DFT results

Q: What does HSE06 on r²SCAN geometries give for an In atom (neighbours O at 2.10, 2.15, 2.15, 2.15, 2.21 and 2.52 Å; nearest metal Zn at 2.92 Å; 3.08 Å from the defect) at interstitial H (charge 0; as H on metal; nearest metals Zn at 1.8 Å, Zn at 2.1 Å, In at 2.6 Å, Zn at 2.8 Å and In at 3.1 Å) in InGaZnO4 quenched into the amorphous state at 3 K ps⁻¹ (remark: a learned potential made the glass; the structure isn't a minimum in HSE06; this method's Ga and In couplings were 30 to 70% too small in two measured radicals; the isotropic part lacks core polarization; this form is never the stable one in HSE06)?
A: The isotropic ¹¹⁵In hyperfine coupling is -20.3 MHz, the principal ¹¹⁵In hyperfine value (smallest in size) is -19.9 MHz, the principal ¹¹⁵In hyperfine value (middle in size) is -20.1 MHz and the principal ¹¹⁵In hyperfine value (largest in size) is -20.9 MHz.